r²SCAN predicts that Lu2Zr2O7 [C2/m] has a mean atoms-in-molecules (AIM) charge on Lu of 2.23 e, a mean atoms-in-molecules (AIM) charge on Zr of 2.60 e and a mean atoms-in-molecules (AIM) charge on O of -1.38 e.
r²SCAN gives LaZnB5O10 [P2_1/c] a mean atoms-in-molecules (AIM) charge on La of 2.28 e, a mean atoms-in-molecules (AIM) charge on Zn of 1.43 e, a mean atoms-in-molecules (AIM) charge on B of 2.43 e and a mean atoms-in-molecules (AIM) charge on O of -1.59 e.
r2SCAN+U gives BiNi2InO6 [R3] a mean atoms-in-molecules (AIM) charge on Bi of 2.53 e, a mean atoms-in-molecules (AIM) charge on Ni of 1.33 e, a mean atoms-in-molecules (AIM) charge on In of 1.98 e and a mean atoms-in-molecules (AIM) charge on O of -1.19 e.
r²SCAN gives MgIn2O4 [Cm] a mean atoms-in-molecules (AIM) charge on Mg of 1.76 e, a mean atoms-in-molecules (AIM) charge on In of 1.91 e and a mean atoms-in-molecules (AIM) charge on O of -1.39 e.
r²SCAN gives AgAu4Zn3 [I4/mmm] a mean atoms-in-molecules (AIM) charge on Ag of 0.15 e, a mean atoms-in-molecules (AIM) charge on Au of -0.50 e and a mean atoms-in-molecules (AIM) charge on Zn of 0.61 e.
r2SCAN+rVV10 predicts that La3Sb2P [Fddd] has a mean atoms-in-molecules (AIM) charge on La of 1.63 e, a mean atoms-in-molecules (AIM) charge on Sb of -1.57 e and a mean atoms-in-molecules (AIM) charge on P of -1.76 e.
r²SCAN predicts that V3Co5 [Cmmm] has a mean atoms-in-molecules (AIM) charge on V of 1.03 e and a mean atoms-in-molecules (AIM) charge on Co of -0.62 e.
r²SCAN gives AgZn3Al2 [Pmc2_1] a mean atoms-in-molecules (AIM) charge on Ag of -0.57 e, a mean atoms-in-molecules (AIM) charge on Zn of -0.22 e and a mean atoms-in-molecules (AIM) charge on Al of 0.61 e.
r²SCAN predicts that bcc Mg has a mean atoms-in-molecules (AIM) charge on Mg of 0.00 e.
r2SCAN+U+rVV10 gives CoFeCl4 [P-42c] a mean atoms-in-molecules (AIM) charge on Co of 1.23 e, a mean atoms-in-molecules (AIM) charge on Fe of 1.33 e and a mean atoms-in-molecules (AIM) charge on Cl of -0.64 e.
r²SCAN predicts that MnFeNi6 [P4/mmm] has a mean atoms-in-molecules (AIM) charge on Mn of 0.68 e, a mean atoms-in-molecules (AIM) charge on Fe of 0.52 e and a mean atoms-in-molecules (AIM) charge on Ni of -0.20 e.
r²SCAN gives Ba2PdGa3 [Fmmm] a mean atoms-in-molecules (AIM) charge on Ba of 1.23 e, a mean atoms-in-molecules (AIM) charge on Pd of -0.99 e and a mean atoms-in-molecules (AIM) charge on Ga of -0.49 e.
r²SCAN gives TiGaAl2 [P4/mmm] a mean atoms-in-molecules (AIM) charge on Ti of 0.93 e, a mean atoms-in-molecules (AIM) charge on Ga of -1.25 e and a mean atoms-in-molecules (AIM) charge on Al of 0.16 e.
r²SCAN predicts that Ba2ScInO6 [Fm-3m] has a mean atoms-in-molecules (AIM) charge on Ba of 1.60 e, a mean atoms-in-molecules (AIM) charge on Sc of 2.07 e, a mean atoms-in-molecules (AIM) charge on In of 1.97 e and a mean atoms-in-molecules (AIM) charge on O of -1.20 e.
r²SCAN gives AgAuSe4 [P2/c] a mean atoms-in-molecules (AIM) charge on Ag of 0.35 e, a mean atoms-in-molecules (AIM) charge on Au of 0.15 e and a mean atoms-in-molecules (AIM) charge on Se of -0.13 e.
r²SCAN predicts that Y8CSe3S3 [R-3m] has a mean atoms-in-molecules (AIM) charge on Y of 1.60 e, a mean atoms-in-molecules (AIM) charge on C of -2.46 e, a mean atoms-in-molecules (AIM) charge on Se of -1.64 e and a mean atoms-in-molecules (AIM) charge on S of -1.82 e.
r²SCAN gives La2GeRuO8 [C2] a mean atoms-in-molecules (AIM) charge on La of 2.24 e, a mean atoms-in-molecules (AIM) charge on Ge of 2.44 e, a mean atoms-in-molecules (AIM) charge on Ru of 2.23 e and a mean atoms-in-molecules (AIM) charge on O of -1.15 e.
r²SCAN gives LaNi2Si2 [P4/nmm] a mean atoms-in-molecules (AIM) charge on La of 1.52 e, a mean atoms-in-molecules (AIM) charge on Ni of -0.63 e and a mean atoms-in-molecules (AIM) charge on Si of -0.13 e.
r²SCAN gives Ta2V2C3 [C2/m] a mean atoms-in-molecules (AIM) charge on Ta of 1.68 e, a mean atoms-in-molecules (AIM) charge on V of 1.24 e and a mean atoms-in-molecules (AIM) charge on C of -1.94 e.
r²SCAN predicts that Nb3As [P4_2/n] has a mean atoms-in-molecules (AIM) charge on Nb of 0.51 e and a mean atoms-in-molecules (AIM) charge on As of -1.54 e.
r²SCAN predicts that V3CrGa2C2 [P3m1] has a mean atoms-in-molecules (AIM) charge on V of 1.22 e, a mean atoms-in-molecules (AIM) charge on Cr of 0.98 e, a mean atoms-in-molecules (AIM) charge on Ga of -0.58 e and a mean atoms-in-molecules (AIM) charge on C of -1.73 e.
r2SCAN+rVV10 gives MgCdSe2 [I-42d] a mean atoms-in-molecules (AIM) charge on Mg of 1.65 e, a mean atoms-in-molecules (AIM) charge on Cd of 0.82 e and a mean atoms-in-molecules (AIM) charge on Se of -1.23 e.
r2SCAN+rVV10 gives CsAgPb2Cl6 [P1] a mean atoms-in-molecules (AIM) charge on Cs of 0.88 e, a mean atoms-in-molecules (AIM) charge on Ag of 0.62 e, a mean atoms-in-molecules (AIM) charge on Pb of 1.33 e and a mean atoms-in-molecules (AIM) charge on Cl of -0.69 e.
r²SCAN gives YCo3ZnB [P6/mmm] a mean atoms-in-molecules (AIM) charge on Y of 1.67 e, a mean atoms-in-molecules (AIM) charge on Co of -0.31 e, a mean atoms-in-molecules (AIM) charge on Zn of -0.24 e and a mean atoms-in-molecules (AIM) charge on B of -0.49 e.
r2SCAN+rVV10 gives C8H16Cu4I4S4 [P4/n] a mean atoms-in-molecules (AIM) charge on Cu of 0.35 e, a mean atoms-in-molecules (AIM) charge on C of -0.10 e, a mean atoms-in-molecules (AIM) charge on H of 0.06 e, a mean atoms-in-molecules (AIM) charge on S of 0.00 e and a mean atoms-in-molecules (AIM) charge on I of -0.41 e.
r2SCAN+rVV10 gives Tl2CdBr3F [Immm] a mean atoms-in-molecules (AIM) charge on Tl of 0.71 e, a mean atoms-in-molecules (AIM) charge on Cd of 1.26 e, a mean atoms-in-molecules (AIM) charge on Br of -0.64 e and a mean atoms-in-molecules (AIM) charge on F of -0.78 e.
r²SCAN gives Mg2ZrPt9 [P4/mmm] a mean atoms-in-molecules (AIM) charge on Mg of 1.66 e, a mean atoms-in-molecules (AIM) charge on Zr of 1.95 e and a mean atoms-in-molecules (AIM) charge on Pt of -0.59 e.
r²SCAN predicts that Sr2Pd3PtGe4 [P-4m2] has a mean atoms-in-molecules (AIM) charge on Sr of 1.42 e, a mean atoms-in-molecules (AIM) charge on Pd of -0.70 e, a mean atoms-in-molecules (AIM) charge on Pt of -0.96 e and a mean atoms-in-molecules (AIM) charge on Ge of 0.05 e.
r²SCAN predicts that Pd4Cu2Ag3 [C2/m] has a mean atoms-in-molecules (AIM) charge on Pd of -0.19 e, a mean atoms-in-molecules (AIM) charge on Cu of 0.26 e and a mean atoms-in-molecules (AIM) charge on Ag of 0.08 e.
r²SCAN predicts that Mg3Ag4Ga4 [C2/m] has a mean atoms-in-molecules (AIM) charge on Mg of 1.59 e, a mean atoms-in-molecules (AIM) charge on Ag of -0.69 e and a mean atoms-in-molecules (AIM) charge on Ga of -0.50 e.
r²SCAN gives Sc3Hf3TaN8 [R-3m] a mean atoms-in-molecules (AIM) charge on Sc of 1.83 e, a mean atoms-in-molecules (AIM) charge on Hf of 2.26 e, a mean atoms-in-molecules (AIM) charge on Ta of 2.50 e and a mean atoms-in-molecules (AIM) charge on N of -1.85 e.
r²SCAN gives ordered Cs0.5K0.5C [Pnma] a mean atoms-in-molecules (AIM) charge on Cs of 0.80 e, a mean atoms-in-molecules (AIM) charge on K of 0.81 e and a mean atoms-in-molecules (AIM) charge on C of -0.80 e.